First-principles data

formula	symmetry	case	method	remark	result
alpha-Al₂O₃	R3̄c	C_Al, charge +3, spin 1, about C1 symmetry, nucleus: O with 4 Al at 1.88 to 2.05 Å, 2.41 Å from the atom with the most spin	r2SCAN on HSE06 geometries	in a test radical the isotropic part was over 25% off the all-electron value	a_iso(¹⁷O) -19.1 MHz; electron–nuclear dipolar coupling constant T for ¹⁷O (A∥ = A_iso + 2T) -18.3 MHz
monoclinic InGaZnO₄ (indium gallium zinc oxide)	P2/m	Re_Ga, Ga and Zn ordered in rows, charge +3, spin 1/2, about Cs symmetry, nucleus: O with 1 Re at 1.81 Å and 2 Zn at 2.11 to 2.12 Å, 1.81 Å from the atom with the most spin	PBEsol on HSE06 geometries	-	a_iso(¹⁷O) -4.05 MHz; electron–nuclear dipolar coupling constant T for ¹⁷O (A∥ = A_iso + 2T) -19.9 MHz; nuclear quadrupole coupling constant of ¹⁷O 5.62 MHz; net spin within the atom's Voronoi cell 0.120 electrons
o-HfO₂	Pca2₁	(V_O + C_O) complex, charge -1, spin 1/2, on the O site with 3 Hf at a mean 2.10 Å and the O site with 4 Hf at a mean 2.18 Å, about C1 symmetry, nucleus: O with 4 Hf at 2.13 to 2.27 Å, 2.15 Å from the atom with the most spin	r2SCAN on HSE06 geometries	this charge is never the stable one; the electron may be partly the host's own; in a test radical the isotropic part was over 25% off the all-electron value	a_iso(¹⁷O) -18.2 MHz; electron–nuclear dipolar coupling constant T for ¹⁷O (A∥ = A_iso + 2T) -2.32 MHz
α-quartz SiO₂	P3₂21	Fe_Si, charge +1, spin 3/2, about C2 symmetry, nucleus: O with 2 Si at 1.60 to 1.63 Å, 3.5 Å from the atom with the most spin, mean of 2 alike	DD-PBE0 on HSE06 geometries	-	a_iso(¹⁷O) -0.98 MHz; electron–nuclear dipolar coupling constant T for ¹⁷O (A∥ = A_iso + 2T) -0.28 MHz; nuclear quadrupole coupling constant of ¹⁷O -5.54 MHz; net spin within the atom's Voronoi cell 0.001 electrons